compound & system & functional & remark & optical transition level for charge +2 → +1 above EV of 4H-SiC [eV] & reorganisation energy released in charge state +1 after vertical charge transition from +2 [eV] & configuration coordinate displacement ΔQ for the +2/+1 transition [amu^½ Å] \\
\hline
C vacancy near the interface of SiO2 on 4H-SiC(11-20) & 2.2 Å into the 4H-SiC from interface 2, at a site bonded to 4 Si & HSE & one site in one model; the defect moves or rebonds away from this site; this method missed its lab check; includes rebonding & 2.81 & 2.72 & 6.9 \\